{"compound": "SiCl4", "space_group": "Pbcn, no. 60", "method": "HSE06", "calculated VBM–CBM gap [eV]": 7.06}
{"compound": "chalcopyrite LiInTe2", "space_group": "I-42d", "method": "HSE06", "calculated VBM–CBM gap [eV]": 2.29, "lab value": "band gap 1.46 eV (chalcopyrite)"}
{"compound": "iron oxide Fe3O4", "space_group": "Pmma, no. 51", "method": "r2SCAN+U", "calculated VBM–CBM gap [eV]": 0.45}
{"compound": "CaCO3", "space_group": "P21/c, no. 14", "method": "HSE06", "calculated VBM–CBM gap [eV]": 7.61}